Computed values

- ScTaO₄ in Cmmm, (100) surface plane, 6.7 Å slab: PET-OMAD-S (machine-learned potential) surface energy per unit area 1.50 J m-2